Calculated properties

## amorphous phase of In-Ga-Zn-O with 3:1:1 cation stoichiometry, O atom (bonded to 4 In; 2.91 Å from the defect) at an O vacancy holding one H (charge +1; as H on metal; the missing O was bonded to 1 In and 3 Zn; nearest metals Zn at 2.0 Å, Zn at 2.1 Å, Zn at 2.4 Å, In at 2.5 Å and In at 3.0 Å)
LAK on r²SCAN geometries results
remark: such values missed their lab check; a learned potential made the glass
¹⁷O NMR quadrupolar coupling parameter C_Q: 2.97 MHz